First-principles data

(101) surface of α-cristobalite SiO₂ with 4.9 Q³ silanols/nm², band of the O-H stretch of weakly hydrogen-bonded OH bonded to Si (the lower in wavenumber of 2 such; one mode per cell) at the reacting site after the step O-SiMe3* + ZnEt2 → O-ZnEt* + SiMe3Et (earlier: SiMe3(NMe2) binds at O-H and loses NMe2 as HNMe2), 1.6 nm² cell / r2SCAN+rVV10 (remark: the product may have lower forms) / mean internuclear distance r of the bonds taking part in the stretch: 0.970 Å / axial component of the bond's Cartesian interatomic force constant: 46.7 eV/Å² / HB length (H...O): 2.31 Å